Calculations on Cd substituting for Al in TiFe2Al (P4/mmm) (25% Cd-doped) with v2-sregTM yield a density of states within about 0.4 eV of the Fermi energy of 0.699 states/eV per atom, a net μ_spin per cell of 4.411 μ_B and a maximum site-projected spin moment of 0.742 μ_B. With DFT (PBEsol), we obtain for a neutral B interstitial in Mg3BN3 (P63/m) (28-atom cell) a net μ_spin per cell of 0.984 μ_B and a maximum site-projected spin moment of 0.210 μ_B. Calculations on the (001) facet of KAuI4 (potassium tetraiodoaurate) (P21/c) (13.5 Å slab) with HISS yield a calculated minimum vertical band gap of 1.629 eV. With r2SCAN+SOC, we obtain for the (11-20) facet of Y2PTe (R-3m) (6.1 Å slab) (remark: doubtful) a density of states within about 0.2 eV of the Fermi energy of 0.374 states/eV per atom.